DFT results

Oxygen replacing phosphorus (9-fold site) in MgRh6P4 [P-6m2] (sublattice concentration 1/12) was studied in MACE-MPA-0 (machine-learned potential), where its substitution energy E_sub equals 3.64 eV.
Within RPBE, the beta-Sn (110) surface [I41/amd] (film 4.1 angstroms in thickness) is found to have an E_vac − E_F of 4.27 eV. In experiments on Sn (I41/amd), the work function is 4.38 eV (clean surface in vacuum).
Within DFT-LDA, a neutral vacancy on the molybdenum sublattice in NbMoCr2Al2C2 [P3m1] (supercell of 32 atoms) (remark: doubtful: the average over energy may be far from the value at the Fermi level itself, and can even change the other way) is found to have a mean density of states in a window of roughly ±0.4 eV centred on E_F of 0.583 states/eV per atom.
CdZn2SSe2 [Cm] was studied in DFT-LDA, where its electron effective mass equals 0.08 m_e.
the Ca2Ag7 (001) surface [Cmcm] (film 7.1 angstroms in thickness) was studied in SCAN, where its calculated E_g equals 0.00 eV.
The (110) surface of YScInN3 [I4mm] (4.7 Å film) was studied in DFT-LDA, where its IP equals 3.94 eV.
Within DFT-LDA, a sheet of WMoTe4 [Pmma] (3 layers) is found to have an electron affinity of 4.11 eV.
The (11-20) surface of In2PSb [R-3m] (5.9 Å film) was studied in RPBE+D3, where its E_vac − E_F equals 3.91 eV.
the AlNbO4 (010) surface [Pbcn] (film 5.6 angstroms in thickness) was studied in r2SCAN+D3(BJ), where its γ_surf equals 1.07 J m⁻².
Within AM05, CrFeTe2 [P-3m1] is found to have a net magnetic moment μ of 1.00 μB per atom.
the CoNiGeSi (001) surface [P21/m] (film 17.8 angstroms in thickness) was studied in DFT (PBE), where its γ_surf equals 1.61 J m⁻².
A freestanding sheet of W2MoS6 [Cm] (1L) was studied in PBE+D3(BJ), where its electron affinity equals 3.94 eV.
the TiTaCoAl3 (010) surface [Amm2] (film 7.5 angstroms in thickness) was studied in DFT (PBEsol), where its γ_surf equals 1.96 J m⁻².
the In3PAsSb (010) surface [Imm2] (film 4.4 angstroms in thickness) was studied in PBE+D3(BJ), where its IP equals 4.76 eV.
Within DFT (PBE), the (100) surface of KCdSb [P4/nmm] (19.2 Å film) is found to have an electron affinity of 2.91 eV.
Nb substituting for Ta in TaMoSe4 [P-6m2] (1 in 4) was studied in rev-vdW-DF2, where its lattice parameter a equals 3.378 Å, its unit-cell parameter c equals 12.92 Å, its mean dopant-site bond length (CN = 6) equals 2.597 Å and its volumetric strain based on volume per atom equals -0.025 %.
the Ni2In3 (10-10) surface [P-3m1] (film 7.5 angstroms in thickness) was studied in DFT (PBEsol), where its mean density of states in a window of roughly ±0.2 eV centred on E_F equals 0.495 states/eV per atom.
Within DFT-LDA, the (110) surface of γ-TiAl [P4/mmm] (10.0 Å film) is found to have a γ_surf of 1.91 J m⁻².
Within DFT (PBEsol), the beta-SnTe (001) surface (film 12.5 angstroms in thickness) is found to have an electron affinity of 3.58 eV. Experimentally, SnTe (cubic, Fm-3m) has an electron affinity of 4.5 eV (298 K).
the CuAl3 (110) surface [P4/mmm] (film 3.9 angstroms in thickness) was studied in DFT (PBEsol), where its E_vac − E_F equals 4.49 eV.
the In3PAs2 (11-20) surface [P3m1] (film 6.4 angstroms in thickness) was studied in DFT (PBE) (remark: doubtful: it includes the strain energy of another functional's geometry), where its γ_surf equals 0.50 J m⁻².
Cs2AgVO4 [Cmc21] was studied in DFT (PBEsol) (remark: doubtful), where its hole effective mass m_h* harmonically averaged over directions equals 4.307 m_e.
A freestanding sheet of Be3ZnSi4C4S4 was studied in PET-OMat-S (machine-learned potential) (remark: doubtful: the cell and its end members may not have kept one structure), where its enthalpy of mixing from the two-dimensional end members BeSiCS and ZnSiCS of the same structure type equals -10.54 meV per atom.
Within DFT (PBEsol), a freestanding sheet of YBiO2Cl2 is found to have a heat of formation of -2.24 eV/atom.
Within DFT (PBEsol), the CoPtNiAl3 (010) surface [Amm2] (film 6.2 angstroms in thickness) (remark: doubtful) is found to have a largest on-site spin moment of 0.000 Bohr magnetons.
Within PBE+D3, the Na3Li3Sb2 (11-20) surface [P3m1] (film 10.1 angstroms in thickness) (remark: doubtful: it includes the strain energy of another functional's geometry) is found to have a γ_surf of 0.46 J m⁻².
Indium replacing titanium in SnTiS4 [P-3m1] (sublattice concentration 1/4) was studied in r2SCAN+D3(BJ), where its substitution energy E_sub equals 3.69 eV.
Within DFT (PBEsol), the (010) surface of Hg2SSe [Cm] (8.5 Å film) is found to have an electron affinity of 4.65 eV.
Neutral tungsten on the molybdenum site in a sheet of WMoS4 (36-atom cell, chemical potentials of the pure elements) was studied in DFT (PBE), where its formation enthalpy equals 0.19 eV.
Within GFN1-xTB (tight binding), PbGeSi8 [Cm] is found to have a V/N of 23.9 Å^3/atom.
Within DFT (PBE), the (11-20) surface of HfNbN2 [P-3m1] (7.5 Å film) (remark: doubtful: it includes the strain energy of another functional's geometry) is found to have a γ_surf of 2.59 J m⁻².
Within HSE06@PBE, the Zn2SSe (11-20) surface [R3m] (film 7.8 angstroms in thickness) is found to have a calculated E_g of 3.28 eV.